- VIn3O6 [#146], ferromagnetic (10-11) planes stacked antiferromagnetically: mBEEF largest atomic spin magnetic moment 1.899 Bohr magnetons